Calculations on the (11-20) surface of Nb4InC2Se (space group P-6m2) (8.1 Å film) with HSE yield a work function φ of 3.9 eV.
Calculations on the (11-20) facet of rhombohedral ordered Mg0.2Cd0.4Hg0.4Te (space group R3m) (9.2-Å-thick slab) with GGA-PBEsol yield an E_vac − E_VBM of 5.2 eV.
With MS-PBEl, we obtain for neutral C_i in orthorhombic Ba2Au3Si (space group Pmm2) (24-site supercell) an electronic density of states near the Fermi level (within about 0.4 eV) of 0.459 states/eV per atom.
Calculations on the (11-20) facet of rhombohedral ordered Mg0.4Cd0.2Zn0.4Se (space group R3m) (4.1-Å-thick slab) with HISS yield an E_vac − E_VBM of 6.7 eV.
With EAM (force field), we obtain for tetragonal Zr4Al (space group I4/m) (remark: without LO-TO splitting) a top zone-centre optical mode of 201 cm-1.
Calculations on Zr substituting for Ca in Ca2Al2O5 (space group Ima2) (1 in 8) with MACE-MPA-0+D3(BJ) (machine-learned potential) yield a substitution energy of 2.5 eV.
With r²SCAN+rVV10, we obtain for Fe_Ni in hexagonal CaNi2Zn3 (space group P6/mmm) (substitution level 1/12) (remark: doubtful: it includes the strain energy of another functional's geometry) a substitution energy of 1.1 eV.
With OFR2, we obtain for NiSe (space group R-3m) (remark: doubtful: it includes the strain energy of another functional's geometry) a heat of formation of -0.3 eV atom⁻¹. Measurements on NiSe (phase not stated) find a formation enthalpy of -14.7 kcal/mol (precipitated).
Calculations on Na2PtC6N6 (space group P-31m) with GGA-PBEsol yield a cell parameter a of 6.617 Å, a unit-cell edge length c of 6.758 Å, a ρ of 2.573 g/cm³, an average nearest-neighbor distance ⟨dNN⟩ of 1.403 Å and a mean separation ⟨d⟩ between sodium and its 6 closest neighbors of 2.524 Å.
With BEEF-vdW, we obtain for Cd_In in orthorhombic InGa2N3 (space group Pmn2_1) (substitution level 1/4) a substitution energy of 2.0 eV.
With HISS+SOC, we obtain for orthorhombic tungsten semicarbide an electronic density of states near the Fermi level (within about 0.4 eV) of 0.371 states/eV per atom.
Calculations on Zr5N2 (space group P-1) with r²SCAN+D3(BJ)-ATM yield an electronic density of states near the Fermi level (within about 0.4 eV) of 0.637 states/eV per atom.
Calculations on the (11-20) facet of trigonal CaMg5As4 (space group P-3m1) (6.4-Å-thick slab) with HSE yield an average nearest-neighbor distance ⟨dNN⟩ of 2.659 Å, an extent of the slab's atomic coordinates along the surface normal of 4.628 Å and a shortest interatomic distance d_min of 2.575 Å.
Calculations on Li_Pd in orthorhombic Pd2B (space group Pnnm) (substitution level 1/16) with r²SCAN yield a cell parameter a of 4.671 Å, a b-axis length of 5.174 Å, a unit-cell edge length c of 3.157 Å, an average bond length at the dopant site (3 nearest neighbors) of 2.325 Å and a ΔV_atom/V_atom of 0.205 %.
Calculations on Bi4Te4SO (space group P2/m) with HSE06+D3(BJ) yield an effective mass of electrons of 0.07 mₑ.
Calculations on orthorhombic ordered Sn0.6Ge0.4 (space group Imma) with PET-OMAD-S (machine-learned potential) yield a heat of formation of 0.1 eV atom⁻¹.
Calculations on Co_Rh (next to 3 Ir and 9 Rh) in rhombohedral IrRh4 (space group R-3m) (substitution level 1/28) with r²SCAN+rVV10 yield an electronic density of states near the Fermi level (within about 0.4 eV) of 1.211 states/eV per atom, a spin polarization near EF of 1.18 %, a M_tot per cell of 2.865 Bohr magnetons and a maximum spin magnetic moment on a single atom of 2.141 Bohr magnetons.
With HISS, we obtain for the (11-20) surface of BaVF6 (space group R-3m) (7.4 Å film) (remark: doubtful: it includes the strain energy of another functional's geometry) a γ_surf of 0.2 J m⁻².
Calculations on C_N (site 5 of 5) in monoclinic HfZr3NbN5 (space group Cm) (substitution level 1/15) with r²SCAN yield a cell parameter a of 5.578 Å, a b-axis length of 3.219 Å, a unit-cell edge length c of 13.22 Å, an average bond length at the dopant site (6 nearest neighbors) of 2.209 Å and a ΔV_atom/V_atom of 0.572 %.
With r²SCAN, we obtain for the (110) facet of wolframite-type scandium orthotantalate (3.7-Å-thick slab) a γ_surf of 1.2 J m⁻².
With optB88-vdW, we obtain for the (100) facet of tetragonal Zr2FeSi2 (space group P4/mbm) (6.1-Å-thick slab) a work function φ of 3.5 eV.
With GGA-PBEsol, we obtain for Ge substituting for Sb (4-fold site) in Ca2IrNi4Sb3 (space group C222) (1 in 9) an electronic density of states near the Fermi level (within about 0.4 eV) of 0.840 states/eV per atom.
Calculations on the (110) facet of tetragonal RuO2 (ruthenium oxide) (space group P4_2/mnm) (15.8-Å-thick slab) with r²SCAN yield a γ_surf of 1.4 J m⁻².
With PET-OMat-S (machine-learned potential), we obtain for the (110) facet of cubic Ti3In (space group Fm-3m) (6.9-Å-thick slab) (remark: doubtful: the cell's symmetry or starting geometry may have kept it from a lower structure) a γ_surf of 1.5 J m⁻².
With r²SCAN+D3(BJ)-ATM, we obtain for SnAgAuInBi (space group P3m1) an electronic density of states near the Fermi level (within about 0.4 eV) of 0.372 states/eV per atom.
With HISS, we obtain for the (0001) facet of rhombohedral Ca2Pd6Si (space group R-3m) (10.1-Å-thick slab) a work function φ of 4.4 eV.
Calculations on orthorhombic Ti2VSi2Ge (space group Cmmm) with GGA-PBEsol yield an electronic density of states near the Fermi level (within about 0.4 eV) of 0.673 states/eV per atom.
Calculations on neutral V_W (8-fold site) in monoclinic TaW2MoAs6 (space group Cm) (30-site supercell, all Δμ = 0 relative to the elemental phases) with PET-MAD-S 1.6 (machine-learned potential) yield a defect formation energy of 2.3 eV.
Calculations on In_Cd (site 2 of 7) in triclinic ordered Mg0.125Cd0.875S0.5Se0.5 (space group P1) (substitution level 1/14) with HSE yield a calculated maximum gap around the Fermi energy of 1.671 eV and a calculated energy of the lowest unoccupied state relative to the highest occupied state of 0.000 eV.
With HSE, we obtain for KLiSeO4 (space group Imm2) a V/N of 19 Å^3/atom.
Calculations on the (11-20) surface of Cd2HgZn2Se5 (space group R3m) (4.2 Å film) with SG4 yield an E_vac − E_CBM of 3.7 eV.
With r²SCAN, we obtain for Ti2Ni2CuAl5 (space group P4/mbm) an electronic density of states near the Fermi level (within about 0.4 eV) of 0.431 states/eV per atom.